1. monoclinic Ti3Sn2N5 (space group C2/m), (100) face, 20.0-Å-thick slab: r²SCAN electron work function 3.79 eV
2. TiNiSnS3, sheet: mBEEF electron work function 4.18 eV
3. cubic Mg2Rh6C (space group Fm-3m), (111) face, 4.5-Å-thick slab: GGA-PBEsol electron work function 4.83 eV
4. HfVGe (space group P4/nmm), (001) surface, 21.6 Å film: GGA-PBEsol electron work function 3.07 eV
5. tetragonal TaNb4Ga3 (space group I4/mcm), (101) face, 4.5-Å-thick slab: HSE electron work function 4.12 eV
6. Ta2MoN3 (space group P-62m), (10-11) surface, 9.7 Å film: DFT-LDA electron work function 4.34 eV
7. tetragonal Ti4IrRh (space group P4/mmm), (101) face, 5.8-Å-thick slab: DFT-LDA electron work function 3.53 eV
8. tetragonal LuCo2Ge2 (space group I4/mmm), (100) face, 7.7-Å-thick slab: r²SCAN electron work function 4.35 eV
9. InGeTe3 (space group P21/m), (010) surface, 4.2 Å film: r2SCAN+D3(BJ)+SOC electron work function 5.32 eV
10. hexagonal Y6RuSb2 (space group P-62m), (10-10) face, 21.1-Å-thick slab: r²SCAN electron work function 3.00 eV
11. HfZrCuSi4, slab cut parallel to the (001) plane, film thickness ~7 Å, plane indexed on the ordered lattice, Au replacing the outermost Cu atoms: HSE electron work function 4.46 eV
12. tetragonal Sc4TiAs5 (space group I4/m), (100) face, 8.4-Å-thick slab: HSE electron work function 3.91 eV
13. orthorhombic Hf3TiIn (space group Cmcm), (001) face, 8.7-Å-thick slab: GGA-PBEsol electron work function 4.04 eV
14. Ta2NbP3 (space group R32), (10-10) surface, 6.6 Å film: r²SCAN electron work function 4.33 eV
15. tetragonal Sc5PdNi4 (space group P4/mmm), (110) face, 6.7-Å-thick slab: AM05 electron work function 3.01 eV
16. hexagonal Mg3IrGa3Ge2 (space group P-62m), (10-10) face, 17.7-Å-thick slab: r²SCAN electron work function 3.98 eV
17. tetragonal Ni2MnGa (space group I4/mmm), (100) face, 5.6-Å-thick slab: GGA-PBEsol electron work function 4.49 eV
18. orthorhombic Pd3InSn2 (space group Cmcm), (110) face, 12.2-Å-thick slab: SOGGA electron work function 4.31 eV
19. Au4Si, slab cut parallel to the (110) plane, with a thickness of about 8 Å: GGA-PBEsol electron work function 4.59 eV
20. tungsten difluoride dioxide, two-dimensional structure: GGA-PBEsol electron work function 8.96 eV
21. Y2CuAs2, slab cut parallel to the (11-20) plane, film thickness ~8 Å, plane indexed on the ordered lattice, Ag replacing the outermost Cu atoms: r²SCAN electron work function 3.85 eV
22. RuRh2Pd (space group P4/mmm), (110) surface, 5.7 Å film: r²SCAN electron work function 4.92 eV
23. MgLa2Zn (space group Fm-3m), (110) surface, 10.7 Å film: HSE electron work function 2.99 eV
24. monoclinic MnFe2Ni3 (space group C2/m), (100) face, 14.9-Å-thick slab: SOGGA electron work function 4.20 eV